First-principles data

Co7Al3 (space group C2/m) | r²SCAN+DMFT at 600 K with a fixed double counting | resistivity change with the assumed scattering rate scaled by 0.1 11 % | electronic contribution to the thermal conductivity of the paramagnetic phase at 600 K (DMFT) 8.9 W/m-K
L21 Cu2ZrIn | PBEsol | magnetic moment 0.00 μB per atom
MgRh2S4 (space group Fd-3m) | HSE06 | calculated Eg (direct) 2.24 eV | calculated Eg^SOC 2.17 eV
RbYTe2 (space group P6_3/mmc) | r2SCAN | κL along the highest-κ direction at room temperature (r2SCAN, BTE) 2.80 W/m-K
Ca2MnTiO6 (space group P21/c) | r²SCAN+U | compression modulus 191 GPa
Sc2Fe3Si(11-22) surface (space group P6_3/mmc) | r2SCAN | E_vac − EF 3.69 eV
Li4CaZn2 (space group Cmmm) | Meep, on r²SCAN | wire grid polarizer contrast ratio at 193 nm -0.5 dB | wire grid polarizer transmission (193 nm) 12 %
GaAl2Te3 (space group C2/m) | r²SCAN+D4 | compression modulus 20 GPa
BiS2 (space group C2/m), temperature: 300, mass of: S, mass: 79.0 | Boltzmann equation in r²SCAN+D4, with S's mass set to 79 | Tr(κph)/3 at room temperature from the phonon Boltzmann equation at the r2SCAN level, with one atomic species assigned a different mass 1.28 W/m-K | largest eigenvalue of κ_lat (r2SCAN, phonon BTE, T = 300 K, one element's mass altered) 2.00 W/m-K | lattice thermal conductivity along the least conductive direction at room temperature (BTE, r2SCAN, one element's atomic mass modified) 0.52 W/m-K | ratio of maximum to minimum directional lattice thermal conductivity at room temperature from the Boltzmann transport equation with r2SCAN and an altered atomic mass for one element 3.86 | κ_lat (avg., isotopically pure, 300 K, r2SCAN-BTE, mass of one element modified) 1.28 W/m-K | average phonon linewidth-to-frequency ratio at room temperature from the r2SCAN Boltzmann transport equation with the mass of one element modified 4.00 %
Cu3MgV4O14 (space group P1) | Boltzmann equation in r²SCAN+U | wave-like tunneling fraction of the lattice thermal conductivity at room temperature from the Boltzmann transport equation with r2SCAN+U 40.90 % | mean phonon Γ/ω at room temperature (r2SCAN+U BTE) 5.08 %
chalcopyrite AgGaSe2 | HSEsol | ΔHf -0.56 eV atom⁻¹; vs experiment: formation enthalpy = -0.6203 eV/atom (298 K, EMF)
K2NiF4-type Ba2PbO4 | r²SCAN0 | high-frequency dielectric constant ε∞ 4.03 | wavenumber of the lowest optical phonon at the Γ point 77 cm-1 | top of the phonon spectrum at Γ with the LO–TO correction applied 657 cm-1
NiIn4Sn4 (space group Cmmm) | r²SCAN+rVV10 | average volume per atom 24.6 Å³ per atom
MgBe2Se3 (space group Cmc2_1) | HSE06 | calculated Eg (direct) 4.43 eV
Cd2Si2AsP3 (space group C2) | perturbation theory (r²SCAN) | electronic dielectric constant supplied to AMSET 10.0
GaGe2Bi (space group I-42d) | r²SCAN+rVV10 | density 6.49 g/cm³ | energy relative to competing phases 108 meV per atom | energy of cohesion 3.32 eV atom⁻¹ | D(EF) 0.07 per eV per atom
MgFeGaO4(112) surface (space group P4_122) | r2SCAN | γ_surf 1.64 J m-2
ZnP (space group Pbca) | r2SCAN | average volume per atom 17.2 Å³ per atom
Y4BTe3 (space group Cmmm) | r²SCAN, with independent particles | k (film, λ = 365 nm) 1.13 | thin-film refractive index (n) at λ = 365 nm 2.84
KSnO2(001) surface (space group P2_1/c) | r²SCAN+rVV10 | γ_surf 0.31 J m-2
CoGa2Al6 (space group P-1) | r2SCAN | ΔHf -0.06 eV atom⁻¹
HfOS (space group P2_13) | r2SCAN | ε∞ (r2SCAN) 6.52
Ca11Fe2N10 (space group Cm) | HSE06, on the structure from r²SCAN | high-frequency dielectric constant ε∞ 5.00
Al2SiTe (space group I-42d) | r2SCAN | lattice thermal conductivity along the a axis at room temperature from the Boltzmann transport equation with r2SCAN 16.20 W/m-K | b-axis lattice thermal conductivity at room temperature from the Boltzmann transport equation with r2SCAN 16.20 W/m-K | phonon thermal conductivity along the c axis at room temperature from r2SCAN Boltzmann transport calculations 14.81 W/m-K | r2SCAN BTE mean free path Λ50 at 50% thermal conductivity accumulation at room temperature 184.9 nm | Tr(κL)/3 of the isotopically pure material at room temperature (BTE, r2SCAN functional) 16.55 W/m-K | Γ_4ph/Γ_total of heat-carrying phonons at room temperature (r2SCAN, BTE) 7.7 %
TbAgOSe (space group P4/nmm) | r2SCAN (remark: 4f moments left out) | magnetic moment 0.00 μB per atom
Ba2Ni2I (space group P-6m2) | r2SCAN | ΔHf -0.64 eV atom⁻¹
Pd3Se4 (space group Fd-3m) | r2SCAN | magnetic moment 0.00 μB per atom
Sc3SbTe2 (space group R-3m) | r²SCAN+rVV10 | ΔHf -1.31 eV atom⁻¹
Be2TeSe (space group I-42d) | r²SCAN+rVV10 | ΔHf -0.67 eV atom⁻¹
Sc3SiS2 (space group Immm), (010) surface | PBEsol | γ_surf 0.79 J m-2
KBaGdMo3O12 (space group Cc) | r²SCAN+U, with HSE06's ε∞ | top of the phonon spectrum at Γ with the LO–TO correction applied 964 cm-1
Zr2Si (space group I4/mcm) | phonons alone in r²SCAN, at 300 K | electron mean free path λ at room temperature (r2SCAN, with any SOC correction) 9.9 nm | r2SCAN electron-phonon resistivity at room temperature, SOC-corrected where applicable 20.45 μΩ-cm